Calculated properties

According to HSE06 hybrid DFT, Na on the Zn site in zincblende zinc(II) sulfide (F-43m) (remark: may be too deep; may be too shallow; the host's gap may be too narrow; not checked against measurements) has a transition level ε(0/1-) measured from the VBM of 0.36 eV and a transition level ε(0/1-) measured down from the CBM of 3.02 eV. In the lab, ZnS (phase not stated) shows a defect level above the valence band of 190 meV (for Na, acceptor).

At the r2SCAN meta-GGA level, Li on the Al site paired with Zn on the Al site in aluminium nitride (global-minimum configuration found for each charge state) (remark: the pair may not be bound; not checked against measurements) shows a transition level ε(1-/2-) measured from the VBM of 1.21 eV, a shift per unit pressure of the (-1/-2) defect level measured from the valence band edge, ET − EV of 1 meV/GPa and a pressure coefficient of the (-1/-2) transition level relative to the conduction band, as depth below the CBM of 41 meV/GPa.

At the DD-r2SCAN level, N on the O site paired with an interstitial H atom in cubic indium sesquioxide (total magnetic moment 1 μB for q = +1 and 0 μB for q = 0, metastable configuration at q = 0) (remark: one charge is never the lowest (negative U)) shows a transition level ε(1+/0) measured from the VBM of 2.14 eV and a transition level ε(1+/0) measured down from the CBM of 1.37 eV.

At the DD-RSH-CAM level, Ca on the Ga site in alpha-gallia (R-3c) (remark: the carriers may be the host's own; a charge may not be stable; the host's gap may be too wide; this method missed its lab check) shows a transition level ε(2+/1+) measured from the VBM of 1.27 eV and a transition level ε(2+/1+) measured down from the CBM of 4.63 eV.

At the r2SCAN with HSE06 band edges + a polaron self-interaction correction level, Li on the Al site in cubic InAl3As4 (P-43m) (ordered alloy) (remark: not converged with the cell's size; may be too deep; a charge may not be stable) shows a transition level ε(1-/2-) measured from the VBM of 0.75 eV and a transition level ε(1-/2-) measured down from the CBM of 1.40 eV.

According to HSE06 hybrid DFT, Tc on the Ga site in gallium(III) arsenide (global-minimum configuration found for each charge state) has a transition level ε(1+/0) measured from the VBM of 0.15 eV, a shift per unit pressure of the (+1/0) defect level measured from the valence band edge, ET − EV of -16 meV/GPa and a pressure coefficient of the (+1/0) transition level relative to the conduction band, as depth below the CBM of 133 meV/GPa.

According to r2SCAN meta-GGA, Al on Hf's site in HfO2 (Pca21) (net spin 2 μB at charge +1 and 1 μB at charge 0) (remark: the same atoms are lower as another defect; one charge would lose its carrier to a band; the host itself traps this carrier about as well; this method missed its lab check) has a transition level ε(1+/0) measured from the VBM of -0.15 eV and a transition level ε(1+/0) measured down from the CBM of 5.08 eV.

According to PBEsol on r2SCAN geometries, an Rh atom dissolved interstitially in amorphous SrTiO3 (averaged over the lowest-energy site in each cell) (remark: not checked against measurements; a learned potential made the glass) has a transition level ε(3+/1+) measured from the VBM of 1.20 eV and a transition level ε(1+/1-) measured from the VBM of 2.46 eV.